CsF5Ti (Immm, No. 71) by r2SCAN → heat of formation -3.56 eV atom⁻¹
Cs3F7Zn2 (I4/mmm, No. 139) by r2SCAN+rVV10 → heat of formation -2.86 eV atom⁻¹